{"formula": "tetragonal Zr₄NiP (100) surface", "sg": "P4/mcc", "case": "terminated by Zr over P", "xc": "r2SCAN", "work function [eV]": 2.94}